Calculated properties

Calculations on Sr2MnPt3Si4 (C222) with PBEsol+DMFT yield a largest lasting magnetic moment of any d shell in the paramagnetic regime of 2.884 μB and a highest instantaneous on-site magnetic moment of the d electrons of 3.215 μB.